Calculated properties

formula & space group & system & theory & remark & result \\
\hline
Mg3Al14O24 & Cm & electrons & r2SCAN + spin-orbit coupling & - & thermoelectric power (TEP) at 900 K with doping of 1e+18 per cubic centimetre -519 μV K⁻¹; thermoelectric power (TEP) at 900 K with doping of 1e+19 per cubic centimetre -323 μV K⁻¹; thermoelectric power (TEP) at 900 K with doping of 1e+20 per cubic centimetre -144 μV K⁻¹ \\
CaGa$_{2}$As$_{2}$ & P6$_{3}$/mmc, hexagonal & - & r2SCAN & without LO-TO splitting & maximum zone-center phonon frequency (no LO-TO splitting) 280 cm⁻¹ \\
La$_{5}$PtSe$_{4}$ & I4/mmm, tetragonal & - & PBEsol + spin-orbit coupling & - & resistivity ρ at 300 K 47.0 micro-ohm cm \\
Na3TlBr6 & P21/c & - & r2SCAN+rVV10 & - & volume per atom 28.2 Å³ per atom \\
Pt7Cu & Fm-3m & at 600 K & r2SCAN & - & median phonon mean free path for heat conduction 5.1 nm; median v$_{g}$ (heat carriers) 1.7 km/s; median phonon lifetime (heat-carrying modes) 2.5 ps \\
MnP-type molybdenum monoarsenide & Pnma, orthorhombic & - & r2SCAN & - & electrical resistivity along the a axis at 300 K 47 micro-ohm cm; 300 K resistivity in the b direction 50 micro-ohm cm; c-axis resistivity at 300 K 86 micro-ohm cm \\
AgAlSeS & I2$_{1}$2$_{1}$2$_{1}$, orthorhombic & at 300 K & r2SCAN & - & κ$_{L}$ along a in a single 100 nm grain 0.63 W/m-K; intragrain lattice thermal conductivity along b for a grain size of 100 nm 0.66 W/m-K; κ$_{L}$ ∥ c (within one 100 nm grain) 0.59 W/m-K \\
AgTaS$_{3}$ & Cmcm, orthorhombic & at 300 K & r2SCAN & - & percentage ratio of third-order to harmonic forces under classical thermal sampling 14; percentage contribution of four-phonon processes to the scattering of heat-carrying phonons 23; off-diagonal contribution to lattice thermal conductivity in percent 4 \\
vanadyl molybdate & P4/n, tetragonal & at 300 K & r2SCAN+U+rVV10 & - & lattice thermal conductivity (k$_{L}$) 5.7 W/m-K; monoisotopic lattice thermal conductivity 5.8 W/m-K; κ$_{L}$ at 100 nm grain size 4.1 W/m-K; phonon thermal diffusivity D$_{ph}$ 2.4 mm²/s; C$_{V}$ per unit volume 2.37 MJ/(m³ K); mode-heat-capacity-weighted average anharmonic linewidth as a percentage of frequency 1.8 \\
KMoO(PO4)Cl & P4/nmm & - & r2SCAN+U and HSE06 & has imaginary modes & high-frequency dielectric constant 2.81; phonon contribution to the static permittivity 6.14; refr. index 1.68; birefringence Δn 0.054; below-bandgap Fresnel reflectance 0.064; electronic dipole polarizability 13.8 Å³ per formula unit \\
MgTa$_{3}$Ru$_{4}$ & I4/mmm, tetragonal & - & PBEsol + spin-orbit coupling & - & intraband plasma frequency Ω$_{p}$ 3.4 eV; square root of the mean-square Fermi velocity 0.36 ×10⁶ m/s; sum of the spin-up and spin-down DOS at the Fermi energy 0.50 per eV per atom; λ 0.41; transport EPC parameter 0.52; phonon energy at which the cumulative transport electron-phonon coupling reaches half its total 18 meV \\
Ga$_{2}$TeSe$_{2}$ & I4$_{1}$md, tetragonal & electrons in the conduction band & HSE06 + spin-orbit coupling & - & thermoelectric power (TEP) at 300 K with doping of 1e+18 per cubic centimetre -491 μV K⁻¹; thermoelectric power (TEP) at 300 K with doping of 1e+19 per cubic centimetre -296 μV K⁻¹; thermoelectric power (TEP) at 300 K with doping of 1e+20 per cubic centimetre -129 μV K⁻¹; thermoelectric power (TEP) at 300 K with doping of 1e+21 per cubic centimetre -42 μV K⁻¹ \\